Simulation summary

[TM] Cs₂PbBr₄ (C2/m), (010) plane strained biaxially by +2%, remaining dimensions unchanged: calculated band gap = 2.99 eV